Calculated properties

Q: What does r2SCAN meta-GGA give for La3Pd4Si2 (space group C2/m)?
A: The unscreened Drude plasma frequency ħω_p is 2.97 eV, the lowest of the three principal unscreened plasma energies is 1.71 eV, the lowest bulk plasmon energy is 12.01 eV, the LSPR quality factor −ε′/ε″ (λ = 633 nm) is 0.42, the percentage of solar radiation absorbed by an opaque slab is 43 % and the T<sub>lum</sub> (film thickness 10 nm) is 38 %.

Task: estimate the r²SCAN+rVV10 result for CuAuBi (space group P-3m1).
Answer: unscreened Drude plasma frequency ħω_p 6.31 eV, lowest of the three principal unscreened plasma energies 5.73 eV, lowest bulk plasmon energy 10.50 eV, LSPR quality factor −ε′/ε″ (λ = 633 nm) 0.92, percentage of solar radiation absorbed by an opaque slab 27 % and T<sub>lum</sub> (film thickness 10 nm) 21 %

Q: What does r2SCAN meta-GGA give for La3Pt4Ga4 (space group Immm)?
A: The unscreened Drude plasma frequency ħω_p is 3.65 eV, the lowest of the three principal unscreened plasma energies is 3.18 eV, the lowest bulk plasmon energy is 13.45 eV, the LSPR quality factor −ε′/ε″ (λ = 633 nm) is 0.14, the percentage of solar radiation absorbed by an opaque slab is 43 % and the T<sub>lum</sub> (film thickness 10 nm) is 29 %.

Q: What does r2SCAN meta-GGA give for MgCoGa5 (space group P4/mmm)?
A: The unscreened Drude plasma frequency ħω_p is 5.64 eV, the lowest of the three principal unscreened plasma energies is 5.53 eV, the lowest bulk plasmon energy is 14.51 eV, the LSPR quality factor −ε′/ε″ (λ = 633 nm) is 0.21, the percentage of solar radiation absorbed by an opaque slab is 32 % and the T<sub>lum</sub> (film thickness 10 nm) is 13 %.

Q: What does r2SCAN meta-GGA give for LiMg4PdAu2 (space group R-3m)?
A: The unscreened Drude plasma frequency ħω_p is 6.07 eV, the lowest of the three principal unscreened plasma energies is 5.26 eV, the lowest bulk plasmon energy is 8.54 eV, the LSPR quality factor −ε′/ε″ (λ = 633 nm) is 1.9, the percentage of solar radiation absorbed by an opaque slab is 23 % and the T<sub>lum</sub> (film thickness 10 nm) is 42 %.

Q: What does r2SCAN meta-GGA give for Ca<sub>2</sub>LaPt<sub>2</sub> (space group P2<sub>1</sub>/m, #11)?
A: The unscreened Drude plasma frequency ħω_p is 2.48 eV, the lowest of the three principal unscreened plasma energies is 2.16 eV, the lowest bulk plasmon energy is 10.16 eV, the LSPR quality factor −ε′/ε″ (λ = 633 nm) is 0.28, the percentage of solar radiation absorbed by an opaque slab is 48 % and the T<sub>lum</sub> (film thickness 10 nm) is 42 %.

Q: What does r2SCAN meta-GGA give for La<sub>2</sub>PdAl<sub>10</sub> (space group I4/mmm, #139)?
A: The unscreened Drude plasma frequency ħω_p is 3.39 eV, the lowest of the three principal unscreened plasma energies is 2.02 eV, the lowest bulk plasmon energy is 14.19 eV, the LSPR quality factor −ε′/ε″ (λ = 633 nm) is 0.13, the percentage of solar radiation absorbed by an opaque slab is 38 % and the T<sub>lum</sub> (film thickness 10 nm) is 17 %.

Q: What does r2SCAN meta-GGA give for Sc<sub>6</sub>P<sub>5</sub>S (space group C2/m, #12)?
A: The unscreened Drude plasma frequency ħω_p is 3.58 eV, the lowest bulk plasmon energy is 0.89 eV, the width of the transparent window on the high-energy side of the plasmon is 0.05 eV, the percentage of solar radiation absorbed by an opaque slab is 60 %, the T<sub>lum</sub> (film thickness 10 nm) is 34 % and the energy width ΔE of the hyperbolic window is 0.00 eV.